DFT results

According to r²SCAN+rVV10, the reaction O-W(NtBu)2(NMe2)* + O3 → O-W(NtBu)2(NMeCH2-OOOH)* (oxidant's insertion; following O-H* + W(NtBu)2(NMe2)2 → O-W(NtBu)2(NMe2)* + HNMe2; the grafted W is bonded to one O of the surface) on α-cristobalite SiO2(101) surface with a single-silanol density of 4.9 nm⁻² (1.63 nm² cell) has a zero-point correction to ETS, with the separated reactants as the zero of energy of -0.09 eV and a ZPE contribution to the overall reaction energy, from the separated reactants to the product of 0.13 eV.